Calculated properties

Within G0W0@ωB97X-D3(BJ)//ωB97X-D3(BJ), gaseous GaCl3(NMe3) (name: trichloro(trimethylamine)gallium) is found to have an IE of occupied level 1, numbered from the top with degenerate levels merged of 11.0 eV.
gaseous Al(OiPr)2 (name: diisopropoxoaluminium) was studied in G0W0@ωB97X-D3(BJ)//ωB97X-D3(BJ) (remark: not checked against measurements), where its IE of occupied level 1, numbered from the top with degenerate levels merged equals 8.2 eV, its IE of occupied level 2, numbered from the top with degenerate levels merged equals 10.2 eV, its IE of occupied level 3, numbered from the top with degenerate levels merged equals 10.7 eV, its IE of occupied level 4, numbered from the top with degenerate levels merged equals 11.1 eV, its IE of occupied level 5, numbered from the top with degenerate levels merged equals 12.8 eV and its IE of occupied level 6, numbered from the top with degenerate levels merged equals 13.2 eV.
gaseous SiH2Me (name: dihydrido(methyl)silicon) was studied in G0W0@ωB97X-D3(BJ)//ωB97X-D3(BJ) (remark: not checked against measurements), where its IE of occupied level 1, numbered from the top with degenerate levels merged equals 8.4 eV, its IE of occupied level 2, numbered from the top with degenerate levels merged equals 12.0 eV, its IE of occupied level 3, numbered from the top with degenerate levels merged equals 12.4 eV, its IE of occupied level 4, numbered from the top with degenerate levels merged equals 14.7 eV, its IE of occupied level 5, numbered from the top with degenerate levels merged equals 16.7 eV and its IE of occupied level 6, numbered from the top with degenerate levels merged equals 17.4 eV.
Within G0W0@ωB97X-D3(BJ)//ωB97X-D3(BJ), gaseous NEt (name: ethylnitrene) (remark: not checked against measurements) is found to have an IE of occupied level 1, numbered from the top with degenerate levels merged of 10.9 eV, an IE of occupied level 2, numbered from the top with degenerate levels merged of 12.1 eV, an IE of occupied level 3, numbered from the top with degenerate levels merged of 13.2 eV, an IE of occupied level 4, numbered from the top with degenerate levels merged of 13.5 eV, an IE of occupied level 5, numbered from the top with degenerate levels merged of 14.0 eV and an IE of occupied level 6, numbered from the top with degenerate levels merged of 14.5 eV.